1. gaseous NiI(NH2), name: amidoiodonickel: binary-encounter-Bethe (BEB) theory on Hartree-Fock orbitals with an ωB97M-V threshold (remark: not checked against measurements; Hartree-Fock's electronic state may differ from DFT's) total electron-impact ionization cross section at 70 eV 10.9 Å², total electron-impact ionization cross section at 100 eV 10.3 Å², total electron-impact ionization cross section at 200 eV 8.15 Å², total electron-impact ionization cross section at 500 eV 4.91 Å², total electron-impact ionization cross section at 1000 eV 3.04 Å²
2. gaseous PtH2, name: platinum dihydride: binary-encounter-Bethe (BEB) theory on Hartree-Fock orbitals with an ωB97M-V threshold (remark: not checked against measurements; Hartree-Fock's electronic state may differ from DFT's) total electron-impact ionization cross section at 70 eV 7.43 Å², total electron-impact ionization cross section at 100 eV 7.22 Å², total electron-impact ionization cross section at 200 eV 5.80 Å², total electron-impact ionization cross section at 500 eV 3.47 Å², total electron-impact ionization cross section at 1000 eV 2.12 Å²
3. gaseous TiOI, name: iodooxotitanium: binary-encounter-Bethe (BEB) theory on Hartree-Fock orbitals with an ωB97M-V threshold (remark: not checked against measurements; its ionization threshold is unsure; Hartree-Fock's electronic state may differ from DFT's) total electron-impact ionization cross section at 70 eV 10.3 Å², total electron-impact ionization cross section at 100 eV 9.72 Å², total electron-impact ionization cross section at 200 eV 7.55 Å², total electron-impact ionization cross section at 500 eV 4.41 Å², total electron-impact ionization cross section at 1000 eV 2.67 Å²
4. gaseous CHClI2, name: chlorodiiodomethane: binary-encounter-Bethe (BEB) theory on Hartree-Fock orbitals with an ωB97M-V threshold (remark: not checked against measurements) total electron-impact ionization cross section at 70 eV 15.2 Å², total electron-impact ionization cross section at 100 eV 14.1 Å², total electron-impact ionization cross section at 200 eV 10.5 Å², total electron-impact ionization cross section at 500 eV 5.84 Å², total electron-impact ionization cross section at 1000 eV 3.46 Å²
5. gaseous InH2(iPr), name: dihydrido(isopropyl)indium: binary-encounter-Bethe (BEB) theory on Hartree-Fock orbitals with an ωB97M-V threshold (remark: not checked against measurements) total electron-impact ionization cross section at 70 eV 13.2 Å², total electron-impact ionization cross section at 100 eV 12.8 Å², total electron-impact ionization cross section at 200 eV 10.2 Å², total electron-impact ionization cross section at 500 eV 6.10 Å², total electron-impact ionization cross section at 1000 eV 3.74 Å²
6. gaseous CHFI2, name: fluorodiiodomethane: binary-encounter-Bethe (BEB) theory on Hartree-Fock orbitals with an ωB97M-V threshold (remark: not checked against measurements) total electron-impact ionization cross section at 70 eV 12.6 Å², total electron-impact ionization cross section at 100 eV 11.9 Å², total electron-impact ionization cross section at 200 eV 9.08 Å², total electron-impact ionization cross section at 500 eV 5.20 Å², total electron-impact ionization cross section at 1000 eV 3.12 Å²
7. gaseous TiClBr2, name: dibromochlorotitanium: binary-encounter-Bethe (BEB) theory on Hartree-Fock orbitals with an ωB97M-V threshold (remark: not checked against measurements; its ionization threshold is unsure; Hartree-Fock's electronic state may differ from DFT's) total electron-impact ionization cross section at 70 eV 14.0 Å², total electron-impact ionization cross section at 100 eV 13.3 Å², total electron-impact ionization cross section at 200 eV 10.2 Å², total electron-impact ionization cross section at 500 eV 5.83 Å², total electron-impact ionization cross section at 1000 eV 3.50 Å²
8. gaseous ZnEt(SH), name: ethyl(sulfanyl)zinc: binary-encounter-Bethe (BEB) theory on Hartree-Fock orbitals with an ωB97M-V threshold (remark: not checked against measurements) total electron-impact ionization cross section at 70 eV 12.4 Å², total electron-impact ionization cross section at 100 eV 12.0 Å², total electron-impact ionization cross section at 200 eV 9.55 Å², total electron-impact ionization cross section at 500 eV 5.79 Å², total electron-impact ionization cross section at 1000 eV 3.60 Å²
9. gaseous Pt(CO)2(PH3), name: dicarbonyl(phosphine)platinum: binary-encounter-Bethe (BEB) theory on Hartree-Fock orbitals with an ωB97M-V threshold (remark: not checked against measurements; Hartree-Fock's electronic state may differ from DFT's) total electron-impact ionization cross section at 70 eV 15.4 Å², total electron-impact ionization cross section at 100 eV 15.3 Å², total electron-impact ionization cross section at 200 eV 12.5 Å², total electron-impact ionization cross section at 500 eV 7.56 Å², total electron-impact ionization cross section at 1000 eV 4.64 Å²
10. gaseous SnMe3I, name: iodotrimethyltin: binary-encounter-Bethe (BEB) theory on Hartree-Fock orbitals with an ωB97M-V threshold (remark: not checked against measurements) total electron-impact ionization cross section at 70 eV 18.3 Å², total electron-impact ionization cross section at 100 eV 17.1 Å², total electron-impact ionization cross section at 200 eV 12.8 Å², total electron-impact ionization cross section at 500 eV 7.19 Å², total electron-impact ionization cross section at 1000 eV 4.28 Å²
11. gaseous CuCl(py), name: chloro(pyridine)copper: binary-encounter-Bethe (BEB) theory on Hartree-Fock orbitals with an ωB97M-V threshold (remark: not checked against measurements; its ionization threshold is unsure; Hartree-Fock's electronic state may differ from DFT's) total electron-impact ionization cross section at 70 eV 17.4 Å², total electron-impact ionization cross section at 100 eV 17.4 Å², total electron-impact ionization cross section at 200 eV 14.7 Å², total electron-impact ionization cross section at 500 eV 9.19 Å², total electron-impact ionization cross section at 1000 eV 5.76 Å²
12. gaseous SnH3(NH2), name: amidotrihydridotin: binary-encounter-Bethe (BEB) theory on Hartree-Fock orbitals with an ωB97M-V threshold (remark: not checked against measurements) total electron-impact ionization cross section at 70 eV 7.72 Å², total electron-impact ionization cross section at 100 eV 7.29 Å², total electron-impact ionization cross section at 200 eV 5.53 Å², total electron-impact ionization cross section at 500 eV 3.13 Å², total electron-impact ionization cross section at 1000 eV 1.87 Å²
13. gaseous MoOCl(OEt), name: chloro(ethoxo)oxomolybdenum: binary-encounter-Bethe (BEB) theory on Hartree-Fock orbitals with an ωB97M-V threshold (remark: not checked against measurements; Hartree-Fock's electronic state may differ from DFT's) total electron-impact ionization cross section at 70 eV 14.5 Å², total electron-impact ionization cross section at 100 eV 14.5 Å², total electron-impact ionization cross section at 200 eV 12.0 Å², total electron-impact ionization cross section at 500 eV 7.25 Å², total electron-impact ionization cross section at 1000 eV 4.45 Å²
14. gaseous RuO2I2, name: diiododioxoruthenium: binary-encounter-Bethe (BEB) theory on Hartree-Fock orbitals with an ωB97M-V threshold (remark: not checked against measurements; its ionization threshold is unsure; Hartree-Fock's electronic state may differ from DFT's) total electron-impact ionization cross section at 70 eV 15.4 Å², total electron-impact ionization cross section at 100 eV 14.9 Å², total electron-impact ionization cross section at 200 eV 11.8 Å², total electron-impact ionization cross section at 500 eV 6.94 Å², total electron-impact ionization cross section at 1000 eV 4.22 Å²
15. gaseous LaCl2(NEtMe), name: dichloro(ethylmethylamido)lanthanum: binary-encounter-Bethe (BEB) theory on Hartree-Fock orbitals with an ωB97M-V threshold (remark: not checked against measurements; Hartree-Fock's electronic state may differ from DFT's) total electron-impact ionization cross section at 70 eV 21.6 Å², total electron-impact ionization cross section at 100 eV 20.8 Å², total electron-impact ionization cross section at 200 eV 16.3 Å², total electron-impact ionization cross section at 500 eV 9.46 Å², total electron-impact ionization cross section at 1000 eV 5.70 Å²
16. gaseous ScH(NHMe)2, name: hydridobis(methylamido)scandium: binary-encounter-Bethe (BEB) theory on Hartree-Fock orbitals with an ωB97M-V threshold (remark: not checked against measurements; Hartree-Fock's electronic state may differ from DFT's) total electron-impact ionization cross section at 70 eV 14.7 Å², total electron-impact ionization cross section at 100 eV 14.3 Å², total electron-impact ionization cross section at 200 eV 11.4 Å², total electron-impact ionization cross section at 500 eV 6.68 Å², total electron-impact ionization cross section at 1000 eV 4.06 Å²
17. gaseous Ru(dmbd)(CO)3, name: tricarbonyl(2,3-dimethylbutadiene)ruthenium: binary-encounter-Bethe (BEB) theory on Hartree-Fock orbitals with an ωB97M-V threshold (remark: not checked against measurements; Hartree-Fock's electronic state may differ from DFT's) total electron-impact ionization cross section at 70 eV 26.1 Å², total electron-impact ionization cross section at 100 eV 26.1 Å², total electron-impact ionization cross section at 200 eV 21.5 Å², total electron-impact ionization cross section at 500 eV 13.1 Å², total electron-impact ionization cross section at 1000 eV 8.02 Å²
18. gaseous SbClBr, name: bromochloroantimony: binary-encounter-Bethe (BEB) theory on Hartree-Fock orbitals with an ωB97M-V threshold (remark: not checked against measurements) total electron-impact ionization cross section at 70 eV 11.4 Å², total electron-impact ionization cross section at 100 eV 10.6 Å², total electron-impact ionization cross section at 200 eV 7.86 Å², total electron-impact ionization cross section at 500 eV 4.37 Å², total electron-impact ionization cross section at 1000 eV 2.58 Å²
19. gaseous LaOCl, name: chlorooxolanthanum: binary-encounter-Bethe (BEB) theory on Hartree-Fock orbitals with an ωB97M-V threshold (remark: not checked against measurements; Hartree-Fock's electronic state may differ from DFT's) total electron-impact ionization cross section at 70 eV 10.7 Å², total electron-impact ionization cross section at 100 eV 10.4 Å², total electron-impact ionization cross section at 200 eV 8.16 Å², total electron-impact ionization cross section at 500 eV 4.76 Å², total electron-impact ionization cross section at 1000 eV 2.88 Å²
20. gaseous ZnEt(SMe), name: ethyl(methanethiolato)zinc: binary-encounter-Bethe (BEB) theory on Hartree-Fock orbitals with an ωB97M-V threshold (remark: not checked against measurements) total electron-impact ionization cross section at 70 eV 15.2 Å², total electron-impact ionization cross section at 100 eV 14.7 Å², total electron-impact ionization cross section at 200 eV 11.7 Å², total electron-impact ionization cross section at 500 eV 7.03 Å², total electron-impact ionization cross section at 1000 eV 4.35 Å²
21. gaseous RhO(OH), name: hydroxooxorhodium: binary-encounter-Bethe (BEB) theory on Hartree-Fock orbitals with an ωB97M-V threshold (remark: not checked against measurements; Hartree-Fock's electronic state may differ from DFT's) total electron-impact ionization cross section at 70 eV 7.58 Å², total electron-impact ionization cross section at 100 eV 7.79 Å², total electron-impact ionization cross section at 200 eV 6.77 Å², total electron-impact ionization cross section at 500 eV 4.30 Å², total electron-impact ionization cross section at 1000 eV 2.69 Å²
22. gaseous AsH2(NEt2), name: (diethylamino)arsine: binary-encounter-Bethe (BEB) theory on Hartree-Fock orbitals with an ωB97M-V threshold (remark: not checked against measurements) total electron-impact ionization cross section at 70 eV 17.5 Å², total electron-impact ionization cross section at 100 eV 16.9 Å², total electron-impact ionization cross section at 200 eV 13.2 Å², total electron-impact ionization cross section at 500 eV 7.65 Å², total electron-impact ionization cross section at 1000 eV 4.61 Å²
23. gaseous Zn(NH2)2, name: diamidozinc: binary-encounter-Bethe (BEB) theory on Hartree-Fock orbitals with an ωB97M-V threshold (remark: not checked against measurements) total electron-impact ionization cross section at 70 eV 7.95 Å², total electron-impact ionization cross section at 100 eV 7.97 Å², total electron-impact ionization cross section at 200 eV 6.78 Å², total electron-impact ionization cross section at 500 eV 4.34 Å², total electron-impact ionization cross section at 1000 eV 2.77 Å²
24. gaseous InH(NH2)2, name: diamidohydridoindium: binary-encounter-Bethe (BEB) theory on Hartree-Fock orbitals with an ωB97M-V threshold (remark: not checked against measurements) total electron-impact ionization cross section at 70 eV 9.64 Å², total electron-impact ionization cross section at 100 eV 9.53 Å², total electron-impact ionization cross section at 200 eV 7.85 Å², total electron-impact ionization cross section at 500 eV 4.81 Å², total electron-impact ionization cross section at 1000 eV 2.98 Å²